DFT results

* vacant C site near the interface of SiO2 on 4H-SiC(1-100), interface 2, 3.8 Å deep in SiC (4H polytype), site with Si coordination number 4: HSE06 (remark: one site in one model; this method missed its lab check; includes rebonding) vertical transition level for charge -1 to -2 above the VBM of 4H-SiC 3.51 eV, reorganisation energy released in charge state -2 after vertical charge transition from -1 0.79 eV, vertical transition level for charge -2 to -1 above the VBM of 4H-SiC 2.16 eV, reorganisation energy released in charge state -1 after vertical charge transition from -2 0.56 eV, ΔQ between the relaxed geometries of charge states -1 and -2 3.0 amu^½ Å